First-principles data

formula	theory	remark	ΔH_298K of reaction [kJ mol⁻¹]
gas-phase reaction CH3OH → CH2OH + H	r2SCAN+rVV10//PBE0-D3(BJ)	not checked against measurements	379.2